Crystal & Space group & Case & Theory & ε⊥ (normal to the (0001) plane) [%] \\
\hline
Pb6S5Se & P-3m1 & +2.4% biaxial strain in the (0001) plane & DFT (PBE) & -2.409 \\
μ-Ta7Fe6 & - & +1.6% biaxial strain in the (0001) plane & DFT (PBEsol) & -1.752 \\
NaLiS2 & P6_3/mmc & -1.5% biaxial strain in the (0001) plane & DFT (PBEsol) & 0.779 \\
MoRu & P-6m2 & -2.4% biaxial strain in the (0001) plane & DFT (PBEsol) & 1.435 \\
InS & P-6m2 & +1.5% biaxial strain in the (0001) plane & PBE+D3(BJ) & -1.182 \\
Ta2NbWC4 & P-6m2 & -2% biaxial strain in the (0001) plane & r2SCAN meta-GGA & 0.744 \\
In2Al5As5Sb2 & R3m & -1% biaxial strain in the (0001) plane & DFT (PBE) & 0.520 \\
MgZn3Se2Te2 & P3m1 & +2.4% biaxial strain in the (0001) plane & DFT (PBEsol) & -1.508 \\
Si6GeC5 & P31m & +1% biaxial strain in the (0001) plane & DFT (PBE) & -0.204 \\
Ta4Nb3C7 & R3m & +2% biaxial strain in the (0001) plane & DFT (PBEsol) & -1.455 \\
ScLaBiFeO6 & R3 & +0.8% biaxial strain in the (0001) plane & DFT (PBEsol) & -0.885 \\
W2Mo2S3Se5 & P3m1 & -1% biaxial strain in the (0001) plane & PBE+D3(BJ) & 0.373 \\
C & R-3m & -1% biaxial strain in the (0001) plane & rev-vdW-DF2 & -0.261 \\
Ge5Si3C2 & R3m & +1.5% biaxial strain in the (0001) plane & DFT (PBEsol) & -0.693 \\
Hf3W3Zr2C4 & P3m1 & +3.6% biaxial strain in the (0001) plane & DFT (PBEsol) & -2.252 \\
HfWCSi & R3m & +0.8% biaxial strain in the (0001) plane & r2SCAN meta-GGA & -0.835 \\